Computed values

When Cu (Fm-3m) is measured, the plasma energy is 8.7 eV (Drude fit with constant interband permittivity). Calculations on copper (Fm-3m) with LDA yield a DOS near E_F (about ±0.2 eV) of 0.277 states/eV per atom, a Fermi-surface average of v_F of 11.50 10⁵ m/s, a ħω_p (directional average) of 9.490 eV and a direction-averaged ρλ of 6.315 10⁻¹⁶ Ω m². With PBEsol, we obtain for Ga2 N1 P1 (P-4m2) a compression modulus of 118 GPa.